Calculated properties

formula & case & functional & remark & result \\
\hline
bare TaC(100) & recoil ejection of C from the surface, kick along the outward normal to the C atom, which has 5 C-Ta bonds to the surface and is outermost, 0.79 nm² cell at 0 K & r2SCAN & - & mean length of its C-Ta bonds to the surface (before the kick) 2.25 Å; q(C) of the kicked atom (Bader partitioning, before recoil) -1.82 e; average Bader charge on the bonded Ta neighbours prior to recoil 1.86 e \\
amorphous 5:1:6 indium-gallium-zinc oxide & O atom (bonded to 2 In and 3 Zn at 2.04 to 2.43 Å), non-defective cell, melt-quench realization 4 & r2SCAN & such values missed their lab check; a learned potential made the glass & ¹⁷O C_Q 1.45 MHz; asymmetry parameter η of the electric field gradient tensor 0.83 \\
hydroxylated α-quartz SiO$_{2}$(0001) surface with a geminal silanol density of 9.7 OH/nm² & etch step (*O)2SiF(OH) + HF(g) + H2O(g) → (*O)SiF2(OH) + *OH + H2O(g) (HF breaking the Si-O back bond, with H2O as the proton's relay), lateral cell area of 1.44 nm² & ωB97M-V//r²SCAN+rVV10 & not checked against measurements; a better way to the gas may need less & desorption energy of the gaseous reaction product 0.54 eV \\
gas-phase ion-pair formation e⁻ + AlCpH → AlCp⁺ + H⁻ + e⁻ & - & PBE0-D3(BJ)//ωB97X-D3(BJ) & not checked against measurements & thermochemical threshold at 0 K 8.10 eV \\